Calculated properties

CH<sub>3</sub>OH adsorbate on Ru(0001) predosed with 1.3 hfac per square nanometre, 1.59 nm² cell, hfac: hexafluoroacetylacetonate
functional: rev-vdW-DF2
smallest bond length between O of the adsorbate and Ru of the surface: 2.16 Å
d_C–H of the adsorbed species: 1.10 Å
d_C–O of the adsorbed species: 1.44 Å
d_O–H of the adsorbed species: 0.99 Å